At the DFT-PBEsol level, InLiCs2Br6 [#139] shows a calculated band gap E_g of 1.39 eV.